Relaxed structures from a DFT study of the aqueous cleavage of the Zr-O bond of Zr(OH)F2-OZr(OH)3 (a cluster model of ZrO2) by HF with H3O⁺; 3 further explicit waters, its parts already together

They can include metastable forms and fragments. Learned potentials proposed many of the starting structures.

The reactants' complex (3 F, 14 H, 9 O and 2 Zr atoms, charge +1, singlet), relaxed in B3LYP-D4 in a continuum of water:
28
pbc="F F F"
O 1.243 1.837 2.302
Zr -0.393 1.192 0.806
O -1.484 2.653 1.441
O 0.79 2.275 -0.675
O -1.459 0.286 -0.575
Zr -1.304 -1.199 -1.846
O 0.711 -1.442 -1.956
F -2.937 -2.257 -2.257
F -1.475 -0.227 -3.569
F 0.071 -2.355 1.892
O 1.75 0.976 -2.67
O -1.214 -2.785 -0.242
O 1.229 -0.432 0.554
O -1.059 -0.209 2.379
H 1.003 2.302 3.121
H -0.693 -2.658 0.62
H 1.421 2.961 -0.402
H 1.186 -2.247 -2.21
H -2.02 -3.278 -0.025
H 1.178 1.792 -1.493
H 0.992 -1.229 1.103
H 1.365 1.25 -3.517
H -1.853 3.367 1.974
H -0.65 -1.149 2.302
H 1.979 1.242 2.522
H 1.232 -0.784 -0.373
H 1.419 0.054 -2.514
H -1.031 0.062 3.31

The products' complex (3 F, 14 H, 9 O and 2 Zr atoms, charge +1, singlet), relaxed in B3LYP-D4 in a continuum of water:
28
pbc="F F F"
O -2.588 -1.985 1.111
Zr -0.8 -0.6 1.517
O -0.368 -1.509 -0.498
O 1.09 0.08 1.727
O -1.473 1.014 0.519
Zr 1.796 1.577 -2.243
O 1.956 1.788 -0.009
F 3.732 1.288 -2.567
F 1.987 3.561 -2.108
F 1.609 -0.39 -1.693
O -0.396 1.769 -1.728
O 1.168 1.437 -4.102
O 0.128 -2.615 2.218
O -1.6 -0.392 3.28
H -3.388 -1.896 1.654
H -1.05 1.605 -2.424
H 1.79 -0.331 2.256
H 1.884 2.666 0.394
H 0.383 1.468 -4.663
H -0.313 -2.473 -0.593
H 0.888 -2.967 1.727
H -0.814 1.49 -0.851
H 0.407 -1.114 -0.989
H -2.095 1.67 0.868
H -2.881 -2.175 0.204
H -0.469 -3.368 2.365
H 1.634 1.113 0.677
H -2.217 -0.709 3.951

An intermediate (3 F, 14 H, 9 O and 2 Zr atoms, charge +1, singlet), relaxed in B3LYP-D4 in a continuum of water:
28
pbc="F F F"
O 1.006 -0.976 -2.058
Zr 1.175 0.795 -0.618
O 2.716 1.387 -1.679
O 1.998 -0.461 0.753
O -0.857 0.104 -0.283
Zr -1.943 -0.396 1.489
O -1.179 1.599 2.115
F -3.652 0.377 0.891
F -2.492 -0.685 3.366
F -2.3 -2.208 0.741
O -0.326 -3.06 -1.079
O 0.017 -1.206 2.216
O 0.851 2.301 0.712
O -0.012 1.906 -2.278
H 0.507 -1.78 -1.727
H 0.239 -1.169 3.159
H 2.635 -1.16 0.543
H -1.072 1.808 3.056
H 0.858 -0.969 1.692
H -1.044 -2.789 -0.471
H 1.041 3.243 0.601
H -0.753 -3.625 -1.741
H 2.987 1.599 -2.581
H 0.421 2.63 -2.758
H 1.818 -1.295 -2.483
H -1.349 -0.135 -1.087
H -0.368 1.971 1.616
H -0.923 2.194 -2.105

An intermediate (3 F, 14 H, 9 O and 2 Zr atoms, charge +1, singlet), relaxed in B3LYP-D4 in a continuum of water:
28
pbc="F F F"
O 1.225 2.165 2.732
Zr 0.227 1.568 0.737
O -0.667 3.336 0.778
O 1.828 1.969 -0.409
O -0.775 0.521 -0.601
Zr -1.447 -1.296 -0.867
O -0.043 -1.343 -2.611
F -3.032 -1.051 -2.043
F -2.547 -1.279 0.827
F -0.001 -2.298 0.176
O 2.065 0.194 -2.459
O -1.869 -3.496 -1.458
O 1.241 -0.366 1.474
O -1.399 0.789 2.219
H 2.01 1.716 3.087
H -1.234 -4.221 -1.343
H 2.621 2.488 -0.213
H 0.211 -2.18 -3.03
H -2.451 -3.745 -2.195
H 1.998 0.866 -1.729
H 1.281 -0.54 2.428
H 2.212 0.708 -3.268
H -1.364 3.72 1.327
H -1.889 0.008 1.877
H 1.321 3.108 2.947
H 0.859 -1.18 1.058
H 0.777 -0.747 -2.578
H -1.156 0.587 3.137

The products' complex (3 F, 14 H, 9 O and 2 Zr atoms, charge +1, singlet), relaxed in B3LYP-D4 in a continuum of water:
28
pbc="F F F"
O 0.288 1.6 -1.025
Zr 1.114 0.89 0.708
O 2.831 1.9 0.779
O 1.814 0.278 2.835
O -0.624 0.054 1.447
Zr -1.837 -1.871 -2.063
O -0.092 -2.459 -0.856
F -1.194 -2.634 -3.762
F -2.615 -3.538 -1.36
F -3.521 -1.138 -2.776
O -2.309 -0.62 -0.314
O -0.574 -0.159 -2.631
O 1.737 -0.851 -0.15
O 0.277 2.783 1.774
H -0.101 2.479 -1.137
H 1.18 -0.016 3.509
H -0.242 0.58 -1.989
H -0.934 -0.023 2.359
H 0.058 -0.223 -3.364
H 2.498 0.788 3.297
H 2.604 -0.992 -0.559
H -2.988 0.071 -0.364
H 3.393 2.287 1.463
H -0.518 2.727 2.327
H -0.152 -3.16 -0.189
H -1.637 -0.353 0.431
H 0.676 -1.826 -0.584
H 0.868 3.428 2.195

The products' complex (3 F, 14 H, 9 O and 2 Zr atoms, charge +1, singlet), relaxed in B3LYP-D4 in a continuum of water:
28
pbc="F F F"
O 0.491 1.873 -0.083
Zr -1.293 0.936 0.3
O -2.129 2.033 -1.578
O -1.035 -0.588 -1.068
O -0.514 -0.126 1.852
Zr 2.934 -1.553 -0.101
O -3.37 -0.103 0.391
F 4.33 -1.425 1.283
F 4.12 -1.287 -1.649
F 2.931 -3.522 -0.179
O 1.222 -1.883 1.25
O 1.357 -1.205 -1.595
O -2.307 2.349 1.271
O 2.601 0.564 0.391
H -3.983 0.114 1.111
H -1.695 -1.038 -1.612
H 1.572 -0.853 -2.472
H -3.226 2.644 1.322
H 0.8 -2.753 1.321
H -2.25 1.552 -2.412
H 0.366 -0.971 -1.392
H 0.528 -1.173 1.524
H -2.874 2.65 -1.501
H 3.025 0.97 1.163
H 0.599 2.583 -0.732
H -0.509 0.16 2.777
H -3.44 -1.061 0.245
H 1.749 1.114 0.174

The reactants' complex (3 F, 14 H, 9 O and 2 Zr atoms, charge +1, singlet), relaxed in B3LYP-D4 in a continuum of water:
28
pbc="F F F"
O -1.182 -1.712 0.645
Zr -0.741 -0.869 -1.119
O -2.313 0.674 -0.751
O 1.183 -1.836 -1.325
O 0.528 0.712 -0.403
Zr 0.522 1.73 1.495
O 2.517 0.722 1.577
F 0.928 2.355 3.328
F 1.215 3.368 0.639
F 2.921 -1.337 0.263
O -1.466 2.05 1.31
O -0.119 -0.21 2.492
O -1.67 -2.028 -2.375
O -0.362 0.367 -3.042
H -1.844 -2.38 0.873
H 0.579 -0.705 2.948
H 1.247 -2.755 -1.627
H 3.02 0.672 2.405
H -0.569 -0.86 1.863
H 1.967 -1.635 -0.628
H -1.86 -2.255 -3.294
H -2.102 1.992 2.039
H -3.23 0.374 -0.646
H -0.157 1.315 -2.99
H -2.09 1.254 0.049
H 2.698 -0.14 1.042
H 1.31 0.89 -0.949
H -0.929 0.246 -3.82
